Calculated properties

Q: What does r2SCAN+rVV10 give for hexagonal Mn₂O₈V₃ [P6₃mc, #186]?
A: The magnetization M is 0.00 μ_B/atom.

Task: estimate the r2SCAN result for orthorhombic AlTi₂Zn₂ [Cmmm, #65] (remark: the magnetic order is undecided).
Answer: magnetization M 0.34 μ_B/atom

Task: estimate the r2SCAN result for monoclinic BaO₄Ru [P2₁/c, #14].
Answer: magnetization M 0.00 μ_B/atom

Q: What does r2SCAN give for cubic Co₈Fe₄Ga₃Ge [Pm3̄m, #221]?
A: The magnetization M is 1.32 μ_B/atom.